Computed values

At the r²SCAN level, Ga2 Pt2 Y1 (P4/nmm) shows an interband ε2 (0.5 eV) of 76, an interband ε2 (0.75 eV) of 67, an interband ε2 (1 eV) of 42, an interband ε2 (1.25 eV) of 30, an interband ε2 (1.5 eV) of 24 and an interband ε2 (2 eV) of 13. At the r²SCAN level, the 121Sb Mössbauer spectrum of La5Ir2Sb (I4/mcm) shows an isomer shift against InSb (Sb) of 1.39 mm/s, a quadrupole coupling (Sb) of 0.43 mm/s, a field gradient Vzz (Sb) of -0.98 ×10²¹ V/m² and a field gradient's asymmetry (Sb) of 0.00. At the r2SCAN+rVV10 level, ordered Zr0.5Ti0.5Te2 (C2/m) (remark: metallic, and in good metals electrons carry most of the heat) shows a bulk over shear modulus of 1.45, a longitudinal sound speed of 2.99 km/s, a transverse sound speed of 1.79 km/s, a mean sound speed of 1.98 km/s, a Debye temperature of 192 K and a minimum lattice thermal conductivity of 0.39 W/(m K). According to r²SCAN, TcBe8Al3 (P3m1) has a wavelength (dip in reflectance) of 400 nm and a reflectance (dip in reflectance) of 51 %. According to r²SCAN, Y3IrIn (Fmmm) has a nearest neighbours (In–In) of 2.72 Å and a nearest neighbours (Y–Ir) of 2.88 Å. At the r2SCAN+rVV10 level, CsRbY2S4 (P-6m2) shows a formation energy of -2.18 eV per atom. According to r2SCAN+U, La1 O12 W4 (Im-3m) has a calculated band gap of 0.00 eV. At the r2SCAN+rVV10 level, Ag1 Gd1 Ra1 Te3 (Cmcm) shows an electron mass (along a) of 0.29 m_e, an electron mass (along b) of 0.94 m_e and an electron mass (along c) of 2.3 m_e.